First-principles data

ordered Cd0.5Hg0.5Se (Pmn21) by MACE-MPA-0+D3(BJ) (machine-learned potential) -> cell volume per atom 29.3 Å³/atom